DFT results

DFT (PBEsol) predicts that MgZn₇O₈ in #156 (-3% biaxial strain parallel to (0001)) has a lattice strain perpendicular to the (0001) planes of 2.963 %.

DFT (PBE) gives SnSi4C5 in P3m1 (-3.6% biaxial strain in the (0001) plane) a lattice strain perpendicular to the (0001) planes of 0.897 %.

DFT (PBEsol) gives Co₃Pd in #166 (-2% biaxial strain parallel to (0001)) a lattice strain perpendicular to the (0001) planes of 1.283 %.

DFT (PBE) gives Pb₆S₅Se in #164 (+4.5% biaxial strain parallel to (0001)) a lattice strain perpendicular to the (0001) planes of -4.570 %.

DFT (PBEsol) gives TaNbN₂ in #187 (-3.6% biaxial strain parallel to (0001)) a lattice strain perpendicular to the (0001) planes of 1.482 %.

DFT (PBEsol) predicts that SiP2O7 in P63/m (+1% biaxial strain in the (0001) plane) has a lattice strain perpendicular to the (0001) planes of -0.276 %.

DFT-LDA predicts that GaAlNP in P3m1 (-2% biaxial strain in the (0001) plane) has a lattice strain perpendicular to the (0001) planes of 1.387 %.

DFT (PBE) gives Mn₄O₃S₃ in #155 (-1.5% biaxial strain parallel to (0001)) a lattice strain perpendicular to the (0001) planes of 1.022 %.

DFT (r2SCAN) predicts that LiOsO₃ in #167 (-1.5% biaxial strain parallel to (0001)) has a lattice strain perpendicular to the (0001) planes of 1.804 %.

DFT (PBE) gives MgZnSSe in #156 (+2% biaxial strain parallel to (0001)) a lattice strain perpendicular to the (0001) planes of -1.361 %.

PBE+D3(BJ) predicts that 1T-HfS₂ (+3% biaxial strain parallel to (0001)) has a lattice strain perpendicular to the (0001) planes of -1.307 %.

DFT (PBEsol) gives HfSn₃S₈ in #166 (+0.5% biaxial strain parallel to (0001)) a lattice strain perpendicular to the (0001) planes of -0.228 %.

DFT (PBEsol) predicts that HfZrCN in #160 (+1.5% biaxial strain parallel to (0001)) has a lattice strain perpendicular to the (0001) planes of -0.934 %.

DFT-LDA gives InAlPSb in #160 (-2% biaxial strain parallel to (0001)) a lattice strain perpendicular to the (0001) planes of 1.301 %.

DFT (PBEsol) gives RuCoNi in #156 (+2% biaxial strain parallel to (0001)) a lattice strain perpendicular to the (0001) planes of -1.119 %.

DFT (PBE) predicts that Al₂Cu in #164 (+1.2% biaxial strain parallel to (0001)) has a lattice strain perpendicular to the (0001) planes of -0.633 %.

DFT (PBEsol) predicts that ZnSnO₃ in #155 (+1% biaxial strain parallel to (0001)) has a lattice strain perpendicular to the (0001) planes of -0.888 %.

DFT (PBE) predicts that ScIn₂GaO₆ in #146 (-1.2% biaxial strain parallel to (0001)) has a lattice strain perpendicular to the (0001) planes of 1.103 %.

PBE+D3(BJ) predicts that Janus PtSSe (+2.4% biaxial strain parallel to (0001)) has a lattice strain perpendicular to the (0001) planes of -3.130 %.

DFT (PBEsol) gives SnSi4Ge5 in R3m (-1% biaxial strain in the (0001) plane) a lattice strain perpendicular to the (0001) planes of 0.481 %.

DFT (PBE) predicts that Bi2RuFeO6 in R3 (-1.5% biaxial strain in the (0001) plane) has a lattice strain perpendicular to the (0001) planes of 2.364 %.

DFT (PBEsol) gives Bi₂FeAlO₆ in #146 (+2% biaxial strain parallel to (0001)) (remark: not the ground state) a lattice strain perpendicular to the (0001) planes of -1.258 %.

DFT (PBEsol) gives CdTiN₂ in #166 (+1.6% biaxial strain parallel to (0001)) a lattice strain perpendicular to the (0001) planes of -1.179 %.

DFT (PBEsol) predicts that Pb₆PAs₃ in #166 (+1.5% biaxial strain parallel to (0001)) has a lattice strain perpendicular to the (0001) planes of -1.915 %.